| Compound | Space group | System | Functional | Remark | Result |
|---|---|---|---|---|---|
| TaCo₂ | Fd3̄m | - | PBE | - | D(E) averaged from about 0.2 eV below to about 0.2 eV above E_F 1.390 states/eV per atom; DOS spin polarization near E_F -16.51 %; largest on-site spin moment 0.306 Bohr magnetons |
| CuZnO₂ | P3m1 | - | rSCAN | - | D(E) averaged from about 0.2 eV below to about 0.2 eV above E_F 0.605 states/eV per atom; avg. Fermi velocity v_F 2.343 10⁵ m/s |
| Pt₃NiSiGe₃ | Pm | - | r2SCAN | - | D(E) averaged from about 0.2 eV below to about 0.2 eV above E_F 0.281 states/eV per atom |
| TiCrCSi | R3m | -4.5% [0001] uniaxial strain, lateral dimensions fixed | PBEsol | - | D(E) averaged from about 0.2 eV below to about 0.2 eV above E_F 0.855 states/eV per atom; avg. Fermi velocity v_F 2.354 10⁵ m/s; strain energy E_s 25.77 meV/atom; uniaxial stress (tension positive) -16.19 GPa |
| Zr₄C₃N | R3̄m | (0001)-plane biaxial strain: -2.25% | PBEsol | - | D(E) averaged from about 0.2 eV below to about 0.2 eV above E_F 0.188 states/eV per atom; strain energy E_s 22.22 meV/atom; average in-plane stress (tensile positive) -12.77 GPa |
| TiMo₃N₄ | P2/m | (001)-plane biaxial strain: +1.6% | PBEsol | - | D(E) averaged from about 0.2 eV below to about 0.2 eV above E_F 0.426 states/eV per atom; strain energy E_s 10.25 meV/atom; average in-plane stress (tensile positive) 10.67 GPa |
| Ta₂WGe₆ | C222 | -1.5% [100] uniaxial strain | WC+SOC | - | D(E) averaged from about 0.2 eV below to about 0.2 eV above E_F 0.316 states/eV per atom |
| Cr3Si-type Ta₃Si | - | +3% [110] uniaxial strain | PBEsol | - | D(E) averaged from about 0.2 eV below to about 0.2 eV above E_F 1.069 states/eV per atom |
| RuIrSi4 | P4/mmm | +2% biaxial strain in the (110) plane | r2SCAN | - | D(E) averaged from about 0.2 eV below to about 0.2 eV above E_F 0.533 states/eV per atom |
| VNbS₄ | - | free-standing 2D crystal | LDA | - | D(E) averaged from about 0.2 eV below to about 0.2 eV above E_F 0.882 states/eV per atom |
| TiTa | R3̄m | - | WC | - | D(E) averaged from about 0.2 eV below to about 0.2 eV above E_F 1.512 states/eV per atom; avg. Fermi velocity v_F 4.162 10⁵ m/s |
| Ta₂NbWMo₂ | Cmm2 | (100)-plane biaxial strain: -1% | r2SCAN | - | D(E) averaged from about 0.2 eV below to about 0.2 eV above E_F 0.673 states/eV per atom; strain energy E_s 4.257 meV/atom; average in-plane stress (tensile positive) -4.000 GPa |
| NiAs-type SnCu | P6₃/mmc | - | LDA | - | D(E) averaged from about 0.2 eV below to about 0.2 eV above E_F 0.333 states/eV per atom; avg. Fermi velocity v_F 11.04 10⁵ m/s |
| VMoZn6 | P4/mmm | +2.4% biaxial strain in the (100) plane | TPSS | - | D(E) averaged from about 0.2 eV below to about 0.2 eV above E_F 0.326 states/eV per atom |
| SnSeTe | P3m1 | in the unit cell of PtSeTe | LDA (VWN) | - | D(E) averaged from about 0.2 eV below to about 0.2 eV above E_F 0.380 states/eV per atom |
| B20-type manganese monogermanide | - | - | PBEsol | doubtful | D(E) averaged from about 0.2 eV below to about 0.2 eV above E_F 0.652 states/eV per atom |